Simulation summary

[r2SCAN meta-GGA] low-density amorphous structure of InGaZnO₄ at 4.75 grams per cubic centimetre, O atom (bonded to 2 Ga and 1 Zn; 3.48 Å from the defect) at interstitial H (charge +1; as a hydroxyl; nearest metals Ga at 2.3 Å, Ga at 2.6 Å, In at 2.7 Å, Ga at 2.9 Å and Ga at 3.1 Å) (remark: not checked against measurements; a learned potential made the glass; includes a lasting rearrangement of the glass; without the cell's charged background, about 0.2 eV higher per unit of positive charge; with the core hole its sign may differ): initial-state O 1s binding-energy shift (relative to its element's mean in the defect-free film) = 0.54 eV, initial-state O 1s binding-energy shift (relative to the same atom without the defect) = 0.31 eV